Computed values

triclinic PbThF₈ (space group P1̄, No. 2) was studied in DFT (r2SCAN), where its net spin moment equals 0.00 μB/atom.
Within r²SCAN+rVV10, Y3PbC (space group Pm-3m) is found to have a formation enthalpy of -0.74 eV/atom.
Within our DFT code (r²SCAN), SnSe, doped with 10^19.5 cm⁻³ Na, grown at 590 °C with anion share 1 (remark: in holes, at the solubility limit) is found to have a log10 of the doping limit per cubic centimeter of 20.53.
h⁺ in MgO at +1% and −1% strain was studied in HSE with exact exchange tuned to Koopmans' condition for each design, where its self-trapping energy equals 0.349 eV, its polaron hopping barrier equals 0.111 eV and its remaining energy (after removal of the hole) equals 0.000 eV.
K2NiF4-type Ca₂SiO₄ was studied in hybrid DFT (HSE06), where its theoretical band-gap energy equals 6.12 eV.
trigonal Mg₂ZnAs₂ (space group P3m1, No. 156) was studied in DFT (r2SCAN), where its cell volume per atom equals 20.0 Å³ per atom.
A (521) slab of orthorhombic Ni₂IrGa₂ (space group Immm, No. 71) was studied in DFT (r2SCAN) (remark: on (521), next to Ni), where its E_ads(dissociated CH₄, adjacent fragments, r2SCAN) equals -0.05 eV.
Within vdW-DF-cx, rhombohedral Cs₂Cl (space group R3̄m, No. 166) is found to have a formation enthalpy of -1.38 eV/atom.
orthorhombic Zn₄SiTe₆ (space group C222, No. 21) was studied in an optimally tuned hybrid (PBE-based, with a spin-orbit correction), where its min. direct gap minus Eg (optimally tuned hybrid DFT) equals 0.09 eV.
half-Heusler VRuSb (space group F-43m) was studied in r²SCAN+rVV10, where its elastic bulk modulus equals 181 GPa, its shear modulus G equals 55 GPa and its elastic modulus equals 149 GPa.
the H₃C-Si(NH)-Si-H dimer structure (ε = +2%) was studied in VASP (PBE, initial state), where its ΔEB(Si 2p) of the right atom equals -0.17 eV.
Within RPBE, a (201̄) slab of monoclinic Rh₃Te₄ (space group C2/m, No. 12) is found to have a ΔE_CH₃* (RPBE) of 1.29 eV, a carbon adsorption energy calculated with the RPBE functional of 3.82 eV and a DFT-RPBE adsorption energy of atomic carbon minus that of CH₃ of 2.53 eV.
Within VASP (PBEsol, Makov-Payne), Al₄₄Ga₄N₄₈ containing sulfur as an impurity is found to have a depth of the (+/−) level of -0.160 eV and a photoionization energy of 0.793 eV.
Within r²SCAN+rVV10, monoclinic CuFe₂S₆ (space group P2₁/c, No. 14) is found to have a cell volume per atom of 14.0 Å³ per atom.
A (0001) slab of rhombohedral Pd₃Tl₂S₂ (space group R3̄m, No. 166) was studied in r²SCAN+rVV10, where its E_surf equals 0.53 J/m².
A neutral Ag vacancy in Ag2Si2O5 (space group Pc) (Ag-rich) was studied in DFT (r2SCAN), where its ΔEf equals 0.91 eV.